Calculated properties

Calculations on trigonal ordered Rb₀.₅K₂.₅P (space group No. 156) (+1.5% biaxial strain in the (0001) plane) with LDA yield an atomic volume of 33.5 Å³/atom.
Calculations on rhombohedral Ag₃Mn₃O₄ (space group No. 166) with PET-OMat-S (machine-learned potential) (remark: not the ground state) yield an atomic volume of 18.6 Å³/atom.
Calculations on tetragonal CuPdHf₄ (space group No. 123) with PBEsol yield an atomic volume of 18.5 Å³/atom.
With PBEsol, we obtain for orthorhombic Mg₄TeS₂Se (space group No. 25) an atomic volume of 25.8 Å³/atom.
With PBEsol, we obtain for Ru2AgCu3 (space group Amm2) an atomic volume of 13.2 Å³/atom.
Calculations on NbWSSe3 (space group P3m1) with rVV10 yield an atomic volume of 21.4 Å³/atom.
With r2SCAN, we obtain for CaAuInGa (space group C2/m) (at 3 GPa) an atomic volume of 20.7 Å³/atom.
Calculations on rhombohedral ordered Mg₀.₆Zn₀.₄O (space group No. 166) (at 2 GPa) with WC yield an atomic volume of 9.5 Å³/atom.